Calculated properties

## 3C-gallium(III) phosphide, neutral Hᵢ defect, 32-atom cell
PBE+D3(BJ) results
cell spin magnetic moment: 0.926 μB
maximum spin magnetic moment on a single atom: 0.228 μB

## half-Heusler TiNiSi, (110) slab, 9.9 Å film
PBE results
conduction band minimum below the vacuum level: 4.08 eV

## HfZrCN (P4/mmm)
PBE results
lattice parameter a: 3.271 Å
cell parameter along the c axis: 4.620 Å
theoretical density: 9.932 g/cm³
nearest-neighbor distance averaged over all atoms: 2.310 Å
minimum nearest-neighbour distance: 2.310 Å

## BaPb₃ (R3̄m)
PBE results
average DOS within approximately ±0.4 eV of the Fermi level: 0.538 states/eV per atom

## Cs₆OBr₃Cl (R3̄c)
SevenNet-0 (machine-learned potential) results
average volume per atom: 44.3 A^3/atom

## willemite-II silicon nitride, neutral Hᵢ defect, 28-atom cell
r²SCAN results
computed largest energy gap near the Fermi level: 4.645 eV
computed HOMO-LUMO gap: 0.000 eV
experiment: undoped Si3N4 (amorphous): band gap 5.0 eV (stoichiometric)

## AuCu₃Sn₄ (P3̄m1), Ge_{Sn} defect (next to 3 Au and 3 Cu), 6.25% Ge
r²SCAN results
average DOS within approximately ±0.4 eV of the Fermi level: 0.298 states/eV per atom

## zinc-blende scandium mononitride
PBE0 results
computed largest energy gap near the Fermi level: 4.369 eV
computed HOMO-LUMO gap: 4.369 eV
experiment: ScN (Fm-3m): band gap 0.9 eV

## BaAgAs (P63/mmc), Si substituting for As, 1 in 8
r²SCAN results
lattice parameter a: 4.597 Å
cell parameter along the c axis: 9.146 Å
mean dopant-site bond length (CN = 3): 2.543 Å
relative change in volume per atom: 0.371 %

## β-gallium(III) oxide (C2/m), (100) slab, 6.0 Å film
PBE+D3 results
computed electronic band gap: 2.24 eV
experiment: bulk Ga2O3 (β, C2/m): optical gap 4.7 eV (single crystal, (100) face, UV transmission)

## MgZnSn2O6 (R3)
MACE-MPA-0 (machine-learned potential) results
ΔH_f: -1.96 eV per atom

## Hf₂TiCN₂ (Imm2), neutral C_{N} defect (site 2 of 2), 30-atom cell
WC results
average DOS within approximately ±0.4 eV of the Fermi level: 0.291 states/eV per atom